| crystal | symmetry | case | functional | remark | result |
|---|---|---|---|---|---|
| Y2Pt4Ga3 | Cmce | (010) surface | RPBE | - | DFT-RPBE adsorption energy E_ads of H -0.36 eV |
| (010)-oriented Ag2 Hg1 S3 Se1 Sn1 surface | Cm, No. 8 | - | RPBE | relaxed again to a volume 10% larger than its try's | DFT-RPBE adsorption energy E_ads of H 0.20 eV |
| HfTi2O | Cmmm | (021) surface | RPBE | - | DFT-RPBE adsorption energy E_ads of H -1.05 eV |
| (211)-oriented N1 Ni2 Zr4 surface | Fd-3m, No. 227 | slab: large | RPBE | - | DFT-RPBE adsorption energy E_ads of H -1.269 eV |
| BaGaGe | P63/mmc | (10-14) surface | RPBE | - | DFT-RPBE adsorption energy E_ads of H -0.13 eV; ΔE_OH* (RPBE) -0.94 eV; ΔE_H* − ΔE_OH* from RPBE 0.82 eV |
| (110)-oriented Ga5 Mn1 V1 surface | Cmmm, No. 65 | - | RPBE | - | DFT-RPBE adsorption energy E_ads of H -0.273 eV |
| Bi1 Pb4 | R-3m, No. 166 | - | RPBE | +0.52 eV and +0.61 eV on other faces | DFT-RPBE adsorption energy E_ads of H 0.72 eV |
| (10-10)-oriented Dy1 Ge6 Mn6 surface | P6/mmm, No. 191 | - | RPBE | - | DFT-RPBE adsorption energy E_ads of H -0.36 eV; DFT-RPBE adsorption energy E_ads of N -1.14 eV; difference in energy of adsorption (H minus N) at the GGA-RPBE level 0.785 eV |
| (001)-oriented Ni6 Ti1 W1 surface | Pmm2, No. 25 | - | RPBE | - | DFT-RPBE adsorption energy E_ads of H -0.54 eV; ΔE_OH* (RPBE) -0.64 eV; ΔE_H* − ΔE_OH* from RPBE 0.10 eV |
| (20-1)-oriented Mo1 Ta1 Ti1 surface | C2/m, No. 12 | - | RPBE | - | DFT-RPBE adsorption energy E_ads of H -0.817 eV |
| (01-12)-oriented Au6 Cu1 In3 surface | R-3, No. 148 | - | RPBE | - | DFT-RPBE adsorption energy E_ads of H 0.33 eV |
| (112)-oriented Ga3 Pt1 Th1 surface | I4mm, No. 107 | - | RPBE | - | DFT-RPBE adsorption energy E_ads of H -0.013 eV; ΔE_CO* (RPBE) -0.74 eV; ΔE_H* − ΔE_CO* from RPBE 0.73 eV |
| (102)-oriented La1 O1 Sn1 surface | P4/nmm, No. 129 | - | RPBE | - | DFT-RPBE adsorption energy E_ads of H 0.01 eV |
| Heusler Co2FeGe | Fm-3m | (110) surface | RPBE | - | DFT-RPBE adsorption energy E_ads of H -0.56 eV; ΔE_CH3* (RPBE) 0.73 eV; ΔE_H* − ΔE_CH3* from RPBE -1.29 eV |
| (001)-oriented Hf3 Se2 surface | I4/mmm, No. 139 | - | RPBE | - | DFT-RPBE adsorption energy E_ads of H 0.75 eV |
| (20-1)-oriented C3 Ti4 surface | C2/m, No. 12 | - | RPBE | - | DFT-RPBE adsorption energy E_ads of H -0.90 eV; DFT-RPBE adsorption energy E_ads of N -1.23 eV; difference in energy of adsorption (H minus N) at the GGA-RPBE level 0.329 eV |
| (100)-oriented Ga1 Gd3 O1 surface | Pnma, No. 62 | - | RPBE | - | DFT-RPBE adsorption energy E_ads of H -0.80 eV |
| (101)-oriented Pd1 Se2 Sn1 surface | Pmn2_1, No. 31 | - | RPBE | relaxed again to a volume 8% larger than its try's | DFT-RPBE adsorption energy E_ads of H 0.34 eV |
| (110)-oriented Ni4 Si1 Tb1 surface | Cmmm, No. 65 | - | RPBE | - | DFT-RPBE adsorption energy E_ads of H -0.80 eV; DFT-RPBE adsorption energy E_ads of S -2.89 eV; difference in energy of adsorption (H minus S) at the GGA-RPBE level 2.09 eV |
| (0001)-oriented Li1 Nb1 O2 surface | P6_3/mmc, No. 194 | - | RPBE | - | DFT-RPBE adsorption energy E_ads of H 0.87 eV |
| (010)-oriented As3 Na1 Sn3 surface | Pmc2_1, No. 26 | - | RPBE | relaxed again to a volume 12% larger than its try's | DFT-RPBE adsorption energy E_ads of H 0.76 eV |
| (001)-oriented Co1 Ga2 surface | Fddd, No. 70 | slab: large | RPBE | - | DFT-RPBE adsorption energy E_ads of H -0.31 eV; DFT-RPBE adsorption energy E_ads of S -1.331 eV; difference in energy of adsorption (H minus S) at the GGA-RPBE level 1.02 eV |
| MgRhSi | Pnma | (101) surface | RPBE | - | DFT-RPBE adsorption energy E_ads of H -0.40 eV; ΔE_CO* (RPBE) -1.27 eV; ΔE_H* − ΔE_CO* from RPBE 0.88 eV |
| kotulskite (PdTe) | - | (10-10) surface plane | RPBE | - | DFT-RPBE adsorption energy E_ads of H 0.25 eV; ΔE_CO* (RPBE) -0.353 eV; ΔE_H* − ΔE_CO* from RPBE 0.60 eV |
| (010)-oriented Ga2 Zr1 surface | Cmmm, No. 65 | - | RPBE | - | DFT-RPBE adsorption energy E_ads of H 0.10 eV; ΔE_OH* (RPBE) -0.83 eV; ΔE_H* − ΔE_OH* from RPBE 0.94 eV |
| (10-10)-oriented Ba1 Pt1 surface | P6_3/mmc, No. 194 | - | RPBE | - | DFT-RPBE adsorption energy E_ads of H -0.28 eV; DFT-RPBE adsorption energy E_ads of S -1.54 eV; difference in energy of adsorption (H minus S) at the GGA-RPBE level 1.26 eV |
| (111)-oriented Cu2 Sn1 Zr1 surface | Fm-3m, No. 225 | slab: large | RPBE | - | DFT-RPBE adsorption energy E_ads of H -0.40 eV; DFT-RPBE adsorption energy E_ads of O -0.76 eV; difference in energy of adsorption (H minus O) at the GGA-RPBE level 0.36 eV |
| Hf4N | Pm-3m | (111) surface, slab: large | RPBE | - | DFT-RPBE adsorption energy E_ads of H -1.112 eV |
| (0001)-oriented Mg1 Ni8 Zr3 surface | R3m, No. 160 | - | RPBE | - | DFT-RPBE adsorption energy E_ads of H -0.61 eV; DFT-RPBE adsorption energy E_ads of S -2.32 eV; difference in energy of adsorption (H minus S) at the GGA-RPBE level 1.71 eV |
| Nb3 W5 | R3m, No. 160 | slab: large | RPBE | - | DFT-RPBE adsorption energy E_ads of H -0.68 eV; ΔE_OH* (RPBE) -1.205 eV; ΔE_H* − ΔE_OH* from RPBE 0.53 eV |
| Hf2 Si1 | I4/mcm, No. 140 | - | RPBE | - | DFT-RPBE adsorption energy E_ads of H -0.883 eV |
| (001)-oriented Al1 Mn1 Ta1 surface | Cmcm, No. 63 | slab: large | RPBE | - | DFT-RPBE adsorption energy E_ads of H -0.61 eV; DFT-RPBE adsorption energy E_ads of S -2.47 eV; difference in energy of adsorption (H minus S) at the GGA-RPBE level 1.86 eV |